First-principles data

[AM05] CrCo2Ge [P4/mmm, tetragonal]: DOS near E_F (about ±0.2 eV) = 0.551 states/eV per atom, mean Fermi velocity ⟨v_F⟩ = 2.253 10⁵ m/s, spin polarization ratio near the Fermi energy = 85.29 %, largest atomic spin magnetic moment = 2.040 Bohr magnetons
[HSE06] L12 ScIr3 [Pm-3m, cubic]: DOS near E_F (about ±0.2 eV) = 0.789 states/eV per atom, mean Fermi velocity ⟨v_F⟩ = 4.581 10⁵ m/s, G_H = 147.0 GPa, Young's modulus (Voigt–Reuss–Hill average) = 373.5 GPa, C11 = 397.3 GPa, C12 = 208.0 GPa
[LDA] OsRuRh8 [P2/m, monoclinic], -1% biaxial strain parallel to (100) (remark: doubtful: the average over energy may be far from the value at the Fermi level itself, and can even change the other way): DOS near E_F (about ±0.2 eV) = 1.149 states/eV per atom
[LDA] TiNbO4 [I-4m2], +4.5% shear strain between [100] and [001]: DOS near E_F (about ±0.2 eV) = 0.667 states/eV per atom, largest atomic spin magnetic moment = 0.000 Bohr magnetons